{"compound": "Al2CO", "space_group": "R3m", "method": "SevenNet-l3i5 (machine-learned potential)", "mean atomic volume [Å³ per atom]": 12}
{"compound": "ZrNbN2", "space_group": "P-3m1", "method": "PBEsol", "mean atomic volume [Å³ per atom]": 11}